PBEsol run on tetragonal Zn₄Ag₅W in No. 123 (remark: without LO-TO splitting) finished: top zone-centre optical mode = 184 1/cm
PET-OMat-S (machine-learned potential) run on B2 ScAg in No. 221, +0.5% (001) biaxial strain (remark: without LO-TO splitting) finished: top zone-centre optical mode = 158 1/cm